DFT results

Compound	Symmetry	Method	Average volume per atom [A^3/atom]
ilmenite-type CoMnO₃	-	r²SCAN+U	10
HfTi₅N₅ (hafnium titanium nitride)	C2/m	LDA	10